Simulation summary

compound  symmetry  system  theory  remark  result  experiment
SiO2  P6322  +2.25% shear strain between [11-20] and [1-100]  G0W0+BSE  -  Eb (lowest direct exciton) 1.479 eV; RI at 589 nm (incl. excitons) 1.488  unstrained SiO2 (quartz): refractive index 1.544 (at 589 nm, single tabulated index); unstrained SiO2 (α-quartz, P3121): exciton binding energy 0.6 eV (single crystal, approximate, absorption edge minus first exciton peak)
Li2CaPbBr6  R3  -  rSCAN  doubtful: it includes the strain energy of another functional's geometry  formation energy from the elements -1.80 eV per atom  -